DFT results

CuAlSeS [P-4] by PET-MAD-S 1.6 (machine-learned potential) -> lowest Γ-point phonon frequency excluding acoustic modes (imaginary reported as negative) 53.44 cm-1
PdAu₆Sn [I4/mmm, #139] by PET-OMat-S (machine-learned potential) -> lowest Γ-point phonon frequency excluding acoustic modes (imaginary reported as negative) 37.33 cm-1
Ni4AgAl3 [P4/mmm] by PET-OMat-S (machine-learned potential) -> lowest Γ-point phonon frequency excluding acoustic modes (imaginary reported as negative) 118.4 cm-1
Ta2Co3NiSi4 [P-4m2] by PBEsol -> lowest Γ-point phonon frequency excluding acoustic modes (imaginary reported as negative) 84.60 cm-1
Sc₂ZnAl [P4/mmm, #123] by PBEsol -> lowest Γ-point phonon frequency excluding acoustic modes (imaginary reported as negative) 152.7 cm-1
In₄GaN₅ [R-3m, #166] by MACE-MPA-0 (machine-learned potential) -> lowest Γ-point phonon frequency excluding acoustic modes (imaginary reported as negative) 45.06 cm-1
Ru4CuGa5 [P4/mmm] by PBEsol -> lowest Γ-point phonon frequency excluding acoustic modes (imaginary reported as negative) 64.64 cm-1
CuZn₅Ga₄ [R-3m, #166] by PBEsol -> lowest Γ-point phonon frequency excluding acoustic modes (imaginary reported as negative) 21.96 cm-1
Na₂BeGeSb₂ [P3m1, #156] by PBEsol -> lowest Γ-point phonon frequency excluding acoustic modes (imaginary reported as negative) 32.07 cm-1, photon energy at which the absorption coefficient reaches 10 μm⁻¹ 1.452 eV, reflectance at 589 nm 48.05 %, index of refraction at 589 nm 4.255, k at 589 nm 2.269, index of refraction at 193 nm 0.733
Sr₂Te₃ [P-1, #2] by HISS -> lowest Γ-point phonon frequency excluding acoustic modes (imaginary reported as negative) 48.46 cm-1
CdSb₂ [P-3m1, #164] by PET-MAD-S 1.6 (machine-learned potential) -> lowest Γ-point phonon frequency excluding acoustic modes (imaginary reported as negative) 79.05 cm-1
NiAu₃InBi [P3m1, #156] by PET-OMat-S (machine-learned potential) -> lowest Γ-point phonon frequency excluding acoustic modes (imaginary reported as negative) 38.64 cm-1
RbLiHgSe2 [I-4m2] by LDA -> lowest Γ-point phonon frequency excluding acoustic modes (imaginary reported as negative) 59.59 cm-1
ZrAl2N [Cmmm] by r2SCAN -> lowest Γ-point phonon frequency excluding acoustic modes (imaginary reported as negative) 194.7 cm-1
UFe₃B₂ [P6/mmm, #191], +4.5% biaxial strain parallel to (0001), zero out-of-plane strain by CHGNet 0.3.0 (machine-learned potential) -> lowest Γ-point phonon frequency excluding acoustic modes (imaginary reported as negative) -225.9 cm-1
BiAsTe₃ [P2₁/m, #11] by PET-OMat-S (machine-learned potential) -> lowest Γ-point phonon frequency excluding acoustic modes (imaginary reported as negative) 21.11 cm-1
Ru₃CuAl₆ [P3m1, #156] by MACE-MPA-0 (machine-learned potential) -> lowest Γ-point phonon frequency excluding acoustic modes (imaginary reported as negative) 73.66 cm-1
Pb₄ZnSe₃Te₂ [R-3m, #166] by PET-OMat-S (machine-learned potential) -> lowest Γ-point phonon frequency excluding acoustic modes (imaginary reported as negative) -43.75 cm-1
CaNa₂I₄ [C2/m, #12] by PBEsol -> lowest Γ-point phonon frequency excluding acoustic modes (imaginary reported as negative) 19.62 cm-1
Hf₄GaO₈ [F-43m, #216] by PBEsol -> lowest Γ-point phonon frequency excluding acoustic modes (imaginary reported as negative) 48.31 cm-1
LiNbRuSi [F-43m, #216] by PET-OMat-S+D3(BJ) (machine-learned potential) -> lowest Γ-point phonon frequency excluding acoustic modes (imaginary reported as negative) 259.5 cm-1
ReTe₂ (rhenium ditelluride) [P-6m2, #187] by r2SCAN+rVV10 -> lowest Γ-point phonon frequency excluding acoustic modes (imaginary reported as negative) 13.72 cm-1
CaPbY₄O₈ [F-43m, #216] by MACE-MPA-0 (machine-learned potential) -> lowest Γ-point phonon frequency excluding acoustic modes (imaginary reported as negative) 88.30 cm-1
B2 WMo [Pm-3m, #221], -1% isotropic strain within the (001) plane by optB88-vdW -> lowest Γ-point phonon frequency excluding acoustic modes (imaginary reported as negative) 176.8 cm-1